DFT results

1. CaLaCoGa (F-43m): DFT-r2SCAN (remark: not the ground state) density 5.234 g/cm³, mean distance to the nearest neighbour 3.165 Å, lattice constant a 7.309 Å, mean distance from the Co site to its 8 nearest neighbours 3.165 Å